AlAgNi6 (space group P4/mmm, no. 123) / DFT (r2SCAN) / unscreened intraband plasma energy: 5.06 eV / minimum unscreened plasma energy over polarizations: 4.88 eV / −ε1/ε2 at 633 nm: 0.62 / solar absorptivity of the opaque material: 30 % / luminous transmittance of a 10 nm thick film: 25 % / hyperbolic bandwidth: 0.00 eV
LaPtAlN (space group P4/nmm) / DFT (r2SCAN) / unscreened intraband plasma energy: 4.49 eV / minimum unscreened plasma energy over polarizations: 4.27 eV / solar absorptivity of the opaque material: 56 % / luminous transmittance of a 10 nm thick film: 61 % / hyperbolic bandwidth: 0.00 eV / mean imaginary part of the interband dielectric function from 800 to 2500 nm: 10
Sn2Ca2As3 (space group C2/m, no. 12) / r2SCAN+rVV10 / unscreened intraband plasma energy: 2.80 eV / minimum unscreened plasma energy over polarizations: 1.59 eV / energy of the lowest plasmon mode: 0.82 eV / interband threshold energy Eib: 0.42 eV / width of the transparent window on the high-energy side of the plasmon: 0.00 eV / solar absorptivity of the opaque material: 61 %
Y5RuZn4 (space group P4/mmm) / DFT (r2SCAN) / unscreened intraband plasma energy: 3.95 eV / minimum unscreened plasma energy over polarizations: 3.60 eV / energy of the lowest plasmon mode: 12.79 eV / solar absorptivity of the opaque material: 46 % / luminous transmittance of a 10 nm thick film: 28 % / hyperbolic bandwidth: 0.00 eV
Zn2CoMg (space group I4/mmm, no. 139) / DFT (r2SCAN) / unscreened intraband plasma energy: 4.90 eV / minimum unscreened plasma energy over polarizations: 3.74 eV / energy of the lowest plasmon mode: 13.89 eV / solar absorptivity of the opaque material: 42 % / luminous transmittance of a 10 nm thick film: 15 % / hyperbolic bandwidth: 0.00 eV
ordered SnAs0.2P0.8 (space group Immm, no. 71) / DFT (r2SCAN) / unscreened intraband plasma energy: 8.55 eV / minimum unscreened plasma energy over polarizations: 8.46 eV / energy of the lowest plasmon mode: 16.33 eV / solar absorptivity of the opaque material: 28 % / luminous transmittance of a 10 nm thick film: 9 % / hyperbolic bandwidth: 0.00 eV
InPt6Pd (space group P4/mmm, no. 123) / DFT (r2SCAN) / unscreened intraband plasma energy: 5.60 eV / minimum unscreened plasma energy over polarizations: 5.34 eV / −ε1/ε2 at 633 nm: 0.70 / solar absorptivity of the opaque material: 27 % / luminous transmittance of a 10 nm thick film: 21 % / hyperbolic bandwidth: 0.00 eV
La2MgIn (space group Pmmm) / DFT (r2SCAN) / unscreened intraband plasma energy: 2.96 eV / minimum unscreened plasma energy over polarizations: 2.69 eV / energy of the lowest plasmon mode: 11.03 eV / −ε1/ε2 at 633 nm: 0.22 / solar absorptivity of the opaque material: 40 % / luminous transmittance of a 10 nm thick film: 25 %